{"compound": "GaCdRbBr6", "space_group": "P312", "method": "DFT (LDA)", "remark": "doubtful", "hole effective mass (harmonic mean over directions) [mₑ]": 1.818}
{"compound": "AlLu3C2F4", "space_group": "Cm", "method": "optB88-vdW", "remark": "doubtful", "hole effective mass (harmonic mean over directions) [mₑ]": 0.999}
{"compound": "AlGaTe3", "space_group": "Cmc2_1", "method": "SCAN+rVV10", "hole effective mass (harmonic mean over directions) [mₑ]": 0.516}
{"compound": "GaBiF6", "space_group": "R-3", "method": "DFT-r2SCAN", "hole effective mass (harmonic mean over directions) [mₑ]": 2.206, "G_VRH [GPa]": 20.64, "E_Hill [GPa]": 46.14, "C11 [GPa]": 41.13, "C12 [GPa]": -7.16}